Crystal	Case	Theory	Remark	Incremental reaction energy per added molecule (2.25 → 2.63 nm⁻², negative if exothermic) [eV]	Incremental reaction energy per added molecule (2.63 → 3.16 nm⁻², negative if exothermic) [eV]
unmodified copper (100)	ordered monolayer of the thiol C10H5F17S (R-SH → RS* + ½ H2, R = 1H,1H,2H,2H-perfluorodecyl)	rev-vdW-DF2	not checked against measurements; without the metal adatoms that real thiolates bind; a small difference, which magnifies errors	-2.6	-1.7